DFT results

FeIn₇Pt₄ [Amm2, No. 38], middle pair by TM -> N(E) within ~0.4 eV of E_F 0.501 states/eV per atom, DOS spin polarization near E_F -29.54 %, net spin magnetic moment per cell 6.099 μB, maximum site-projected spin moment 3.143 μB